According to HSE06 on r2SCAN geometries, an In atom (bonded to 6 O; 3.64 Å from the defect) at an O vacancy holding one H (charge +1; as H on metal; the missing O was bonded to 1 In and 2 Zn; nearest metals Zn at 1.8 Å, In at 2.2 Å, Zn at 2.3 Å, In at 2.8 Å and Ga at 3.1 Å) in InGaZnO4 (amorphous, quench rate = 270 K/ps) (remark: such values missed their lab check, which had only other elements; a learned potential made the glass; includes a lasting rearrangement of the glass; the sign means little, as η is near 1) has a C_Q (e²qQ/h) of ¹¹⁵In of -182 MHz.